Calculated properties

Calculations on a sheet of GaSe (+1.6% biaxial strain in its plane) with PBE0@PBE yield an ionization potential of 6.61 eV.